Q: What does vdW-DF3-opt1 give for a nanosheet of Ga4In2Te3S3 [Cm, no. 8] (1L) (remark: doubtful)?
A: The ionization potential is 5.69 eV.

Q: What does rev-vdW-DF2 give for the (100) HfCu2S3 surface [P2_1/m, no. 11] (film thickness 6.0 Å)?
A: The ionization potential is 5.09 eV.

Q: What does rev-vdW-DF2 give for the (11-20) RhCsSe2 surface [P-3m1, no. 164] (film thickness 11.6 Å)?
A: The ionization potential is 3.15 eV.

Q: What does hybrid DFT (HSE06) give for the (100) AcHO2 surface [P2_1/m, no. 11] (film thickness 13.0 Å)?
A: The ionization potential is 5.29 eV.

Task: estimate the vdW-DF-C09 result for the (110) surface of YTaN2O [Pmc21] (9.0 Å film).
Answer: ionization potential 4.46 eV

Task: estimate the DFT (LDA) result for the (010) surface of Ba5SnS6 [C2/m] (6.6 Å film).
Answer: ionization potential 3.04 eV

Task: estimate the PBEsol+D3(BJ) result for the (001) surface of Ga4SiO8 [C2/m] (15.1 Å film).
Answer: ionization potential 6.65 eV

Task: estimate the rVV10 result for a nanosheet of BiSF [Pnma, no. 62] (1L).
Answer: ionization potential 6.06 eV